Computed values

chromium gallium carbide MAX phase (10$\bar{1}$0), 4.9 Å thick film by GGA-PBEsol => net spin moment 0.41 Bohr magnetons per atom